{"formula": "amorphous gallium zinc oxide with an atomic Ga:Zn ratio of 5:1", "case": "Ga atom (bonded to 4 O at 1.83 to 1.86 Å), undefected host, quenched structure no. 3", "xc": "LAK on r2SCAN geometries", "remark": "such values missed their lab check; a learned potential made the glass", "quadrupole coupling C_Q of ⁷¹Ga [MHz]": 4.0}
{"formula": "amorphous gallium zinc oxide with an atomic Ga:Zn ratio of 2:1", "case": "Ga atom (bonded to 5 O at 1.88 to 2.10 Å), undefected host, quenched structure no. 5", "xc": "LAK on r2SCAN geometries", "remark": "such values missed their lab check; a learned potential made the glass; the sign means little, as η is near 1", "quadrupole coupling C_Q of ⁷¹Ga [MHz]": -9.8}
{"formula": "amorphous mixed oxide of indium, gallium and zinc in the atomic proportions 2:1:3", "case": "Ga atom (bonded to 4 O; 3.81 Å from the defect) at interstitial H (charge -1; as a hydroxyl; nearest metals Zn at 2.5 Å, Zn at 2.6 Å, In at 2.8 Å, Ga at 3.0 Å and In at 3.2 Å)", "xc": "LAK on r2SCAN geometries", "remark": "such values missed their lab check; a learned potential made the glass; it may ionize in a larger cell; metals trap two of the electrons, and in HSE06 such forms are almost never as stable as charge +1; includes a lasting rearrangement of the glass", "quadrupole coupling C_Q of ⁷¹Ga [MHz]": 16.2}
{"formula": "amorphous In-Ga oxide (In:Ga = 1:2)", "case": "Ga atom (bonded to 5 O; 3.66 Å from the defect) at an O vacancy holding one H (charge -1; as H on metal; the missing O was bonded to 3 In and 1 Ga; nearest metals Ga at 1.8 Å, In at 2.2 Å, In at 2.4 Å, In at 2.7 Å and Ga at 2.8 Å)", "xc": "LAK on r2SCAN geometries", "remark": "such values missed their lab check; a learned potential made the glass; metals trap two of the electrons, and in HSE06 such forms are almost never as stable as charge +1; includes a lasting rearrangement of the glass; the sign means little, as η is near 1", "quadrupole coupling C_Q of ⁷¹Ga [MHz]": 8.6}